First-principles data

formula; space group; method; result
MgGaMoO4; Imma, no. 74; HSE06 hybrid DFT; calculated direct band gap 2.93 eV
PbMo3(BO3)4; C2, no. 5; HSE06 hybrid DFT; calculated direct band gap 1.08 eV
MgHg2CdSe4; I-42m; r²SCAN+rVV10; "calculated direct band gap 0.64 eV; calculated band gap in the presence of spin-orbit coupling 0.55 eV"
C13H16N2O9; P21; HSE06 hybrid DFT; "calculated direct band gap 4.77 eV; calculated band gap in the presence of spin-orbit coupling 4.77 eV"
Na5Ce2F12; C2/m, no. 12; HSE06 hybrid DFT; calculated direct band gap 0.20 eV
Tl2PbInBr6; R3, no. 146; HSE06 hybrid DFT; calculated direct band gap 0.65 eV
Na2MnP5O15; P2_1/m, no. 11; r²SCAN+U; calculated direct band gap 2.05 eV
KGa2PaBr8; P2/m, no. 10; HSE06 hybrid DFT; "calculated direct band gap 1.65 eV; calculated band gap in the presence of spin-orbit coupling 1.45 eV; calculated SOC-corrected minimum direct gap 1.47 eV"
magnesium selenate; Pnma, no. 62; GW (G0W0 from r²SCAN); "calculated direct band gap 7.26 eV; Z factor at the valence band edge 0.79; QP weight at the CBM 0.84; calculated band gap in the presence of spin-orbit coupling 7.16 eV; calculated SOC-corrected minimum direct gap 7.26 eV"
RbAuO2; Cmcm, no. 63; GW (G0W0 from r²SCAN); "calculated direct band gap 4.56 eV; Z factor at the valence band edge 0.75; QP weight at the CBM 0.78; calculated band gap in the presence of spin-orbit coupling 4.12 eV; calculated SOC-corrected minimum direct gap 4.58 eV"
BaBeP2O7; P-1, no. 2; HSE06 hybrid DFT; "calculated direct band gap 7.73 eV; calculated band gap in the presence of spin-orbit coupling 7.73 eV"
Sr4AlNbO8; P2_1/c, no. 14; r2SCAN meta-GGA; calculated direct band gap 3.58 eV